formula, symmetry, system, method, remark, result
Tl₂O₂ClBr, #25, "2D form, 3L", MS1, doubtful, hole effective mass (harmonic mean over directions) 1.912 mₑ
CaAu2SiS4, I222, -, r2SCAN meta-GGA, -, hole effective mass (harmonic mean over directions) 0.532 mₑ; median energy of optical excitations 6.035 eV
SeO₃, #167, -, DFT (PBEsol), doubtful, hole effective mass (harmonic mean over directions) 0.539 mₑ
InGaS₂, #186, "2D form, 1-layer slab", vdW-DF-cx, -, hole effective mass (harmonic mean over directions) 3.554 mₑ
KRbSn₂SO₂, #12, -, r2SCAN meta-GGA, -, hole effective mass (harmonic mean over directions) 0.175 mₑ
CoCl₃, #148, "2D form, 3L", r2SCAN+rVV10, -, hole effective mass (harmonic mean over directions) 3.053 mₑ
Ag₂TeCl₆, #148, "2D form, 1-layer slab", r2SCAN+D3(BJ), doubtful, hole effective mass (harmonic mean over directions) 2.341 mₑ
Ag₂HgO₄, #88, -, optB88-vdW, doubtful, hole effective mass (harmonic mean over directions) 2.963 mₑ
Li₂TlCl₃, #115, -, HISS, -, hole effective mass (harmonic mean over directions) 1.740 mₑ; polycrystalline shear modulus in the Voigt-Reuss-Hill approximation 10.08 GPa; E_Hill 26.84 GPa; elastic constant C11 44.97 GPa; elastic constant C12 13.16 GPa; elastic constant C13 21.03 GPa
Zn₄STe₂Se, #6, -, DFT (PBEsol), -, hole effective mass (harmonic mean over directions) 0.223 mₑ; median energy of optical excitations 4.793 eV; formation energy referenced to the R3m phases of Zn₄STe₃ and Zn₄SSe₃ 8.956 meV atom⁻¹
B4P3Sb, I-42m, -, DFT (PBEsol), doubtful: it relaxed to a cell whose proportions differ from the given one's by over 8%, hole effective mass (harmonic mean over directions) 0.274 mₑ
K₃Na₃As₂PH₃, #146, -, mTASK, -, hole effective mass (harmonic mean over directions) 1.314 mₑ
KClF₆, #148, -, r2SCAN meta-GGA, -, hole effective mass (harmonic mean over directions) 4.090 mₑ
InGaSe₃, #12, -, PBEsol+D3(BJ), -, hole effective mass (harmonic mean over directions) 0.814 mₑ
InGa2AlS6, C2/c, -, r2SCAN meta-GGA, doubtful, hole effective mass (harmonic mean over directions) 0.541 mₑ
Al5InGa2Te2Se6, Pm, -, r2SCAN+D3(BJ), -, hole effective mass (harmonic mean over directions) 0.338 mₑ